DFT results

According to r²SCAN, AcFe₂Al₉ [P6/mmm] has a net magnetic moment μ of 0.00 Bohr magnetons per atom.
According to r2SCAN+rVV10, Sr₆Nb₂O₁₁ [P1] has a net magnetic moment μ of 0.00 Bohr magnetons per atom.
At the r²SCAN level, Ca4SnAs4 [Cc] shows a net magnetic moment μ of 0.00 Bohr magnetons per atom.
According to r²SCAN, BaCa11Si4Se10 [P21/m] has a net magnetic moment μ of 0.00 Bohr magnetons per atom.